First-principles data

[DD-RSH-CAM] H-type La2Si2O7 (space group P-1), -1.6% uniaxial strain along [010]: calculated band-gap energy = 8.66 eV
[PBEsol] Y6As2Sb3Bi (space group C2/m), -0.5% biaxial strain in the (001) plane: volume per atom = 27.1 Å3/atom
[PBEsol] wurtzite AlAs (space group P63mc), uniaxial strain ∥ [0001]: +1%: effective mass of electrons = 0.29 m₀; vs lab value: unstrained AlAs (zincblende, F-43m): electron mass 0.35 m_e (300 K)
[HSEsol] LiSbF6 (space group Fm-3m): calculated band-gap energy = 7.38 eV
[r2SCAN] CoCu (space group Pm-3m): electronic DOS in a window of about ±0.2 eV centered on the Fermi energy = 0.860 states/eV per atom, ⟨vF⟩ = 3.771 10⁵ m/s, near-EF spin polarization = -65.42 %, maximum spin magnetic moment on a single atom = 1.833 μ_B
[GFN1-xTB (tight binding)] SiSn (space group P63mc): stiffness matrix element C44 = 18.81 GPa, Voigt-Reuss-Hill Poisson ratio ν_VRH = 0.356, empirical-model Hv = 3.054 GPa, speed of sound (longitudinal, polycrystalline) = 4.523 km/s, aggregate shear-wave velocity VS = 2.136 km/s, θD from elastic constants = 237.1 K
[rev-vdW-DF2] Ga3AlSe3S (space group P3m1), at 4.5 GPa: volume per atom = 21.7 Å3/atom
[HSE06+D3] C5H6N2O4 (space group P-1), at 1.5 GPa: a = 3.491 Å, unit cell dimension b = 9.639 Å, c = 9.907 Å, ρ_calc = 1.771 g/cm³, average distance from each atom to its closest neighbor = 1.104 Å, distance from carbon to the closest atom in its first coordination shell = 1.073 Å
[OFR2] RuCrSb2 (space group Pmc21), up-up-down-down antiferromagnetic order: net spin moment = 0.00 Bohr magnetons per atom
[rev-vdW-DF2] Ti2Pt3S4Se6 (space group P3m1): electronic DOS in a window of about ±0.4 eV centered on the Fermi energy = 0.371 states/eV per atom
[r2SCAN] RbLiRhF6 (space group P312): ΔHf = -2.41 eV/atom
[PBEsol] Mn3Pt4Ni (space group Cmmm), [100] axis strained by +3.6%, remaining dimensions unchanged: net spin moment = 0.00 Bohr magnetons per atom
[SevenNet-l3i5 (machine-learned potential)] Mg2TiSiN4 (space group Pmc21): aggregate shear-wave velocity VS = 4.609 km/s, θD from elastic constants = 675.2 K
[r2SCAN] Ca3GeSe4 (space group P4/mmm), same cell size and shape as Ca3SnSe4: stiffness matrix element C33 = 97.37 GPa, stiffness matrix element C44 = 25.75 GPa, Voigt-Reuss-Hill Poisson ratio ν_VRH = 0.205, speed of sound (longitudinal, polycrystalline) = 4.681 km/s, aggregate shear-wave velocity VS = 2.850 km/s, θD from elastic constants = 313.8 K
[SCAN+rVV10] Sc5AgS8 (space group F-43m): effective mass of electrons = 0.66 m₀
[r2SCAN-L] CaScMn2Ge2 (space group P-3m1): calculated band-gap energy = 0.00 eV
[EAM (force field)] hcp Ru: K0 = 461 GPa; vs lab value: bulk modulus 320.8 GPa (300 K)
[r2SCAN] Ta8Mo (space group I4/mmm): lowest optical phonon frequency at Γ (imaginary shown as negative) = 77.33 cm⁻¹
[r2SCAN] La2Pd4In3Si (space group P-4m2) (remark: doubtful): electronic DOS in a window of about ±0.2 eV centered on the Fermi energy = 0.553 states/eV per atom
[PBEsol] CeSc2In3 (space group P4/mmm): ρ_calc = 6.993 g/cm³, average distance from each atom to its closest neighbor = 3.110 Å, a = 3.226 Å, c = 13.10 Å, mean bond length between the Sc site and its 12 nearest neighbours = 3.133 Å
[PBEsol] CsLaSi2O6 (space group P4/mmm): ΔHf = -2.52 eV/atom
[r2SCAN] NbMoF6 (space group Fm-3m): maximum spin magnetic moment on a single atom = 2.409 μ_B
[HSEsol] In4SnS4 (space group Pa-3): calculated minimum direct energy gap = 1.980 eV, reciprocal of the direction-averaged inverse hole effective mass = 0.541 m₀
[OFR2] CoPtPdCu (space group P4mm), ↑↑↓ spin order: electronic DOS in a window of about ±0.4 eV centered on the Fermi energy = 0.884 states/eV per atom, near-EF spin polarization = -16.37 %, maximum spin magnetic moment on a single atom = 1.880 μ_B, energy relative to the state initialized with parallel spins = 145.2 meV per Co atom
[r2SCAN+rVV10] WSn2S4Se2 (space group C2/m): mean bond length between the W site and its 6 nearest neighbours = 2.476 Å
[PBEsol] tetragonal LaVO4 (space group I41/amd), uniaxial strain ∥ [100]: -2%: effective mass of electrons = 1.17 m₀
[r2SCAN] Sc2IrAgAl4 (space group Amm2): a = 6.803 Å, unit cell dimension b = 4.197 Å, c = 9.822 Å, ρ_calc = 5.896 g/cm³, average distance from each atom to its closest neighbor = 2.602 Å
[AM05] MgSc2Fe (space group P4/mmm): volume per atom = 18.9 Å3/atom
[HSE06+D3(BJ)] C18H4Cl4As4S4 (space group P-1): calculated band-gap energy = 1.57 eV
[r2SCAN] NbMoO5 (space group P4/nmm): electronic DOS in a window of about ±0.4 eV centered on the Fermi energy = 0.316 states/eV per atom
[MACE-MPA-0 (machine-learned potential)] Ti4W5 (space group I4/mmm) (remark: without LO-TO splitting): ω_max(Γ) = 239 cm⁻¹
[r2SCAN] InMoW2Se3 (space group P21/m): mean bond length between the In site and its 12 nearest neighbours = 3.559 Å